{"compound": "CuCd2InS4", "space_group": "I-42m", "method": "r2SCAN meta-GGA", "calculated band gap volume deformation potential [eV]": -3.26, "bandgap shift per unit pressure [meV per GPa]": 49.2, "calculated hydrostatic deformation potential of the lowest direct gap (dE_g^dir/dlnV) [eV]": -3.26}
{"compound": "Li11Mg6Al15As4Se8S20", "space_group": "P-42m", "method": "r2SCAN meta-GGA", "calculated band gap volume deformation potential [eV]": 1.07, "bandgap shift per unit pressure [meV per GPa]": -20.9, "calculated hydrostatic deformation potential of the lowest direct gap (dE_g^dir/dlnV) [eV]": 0.83}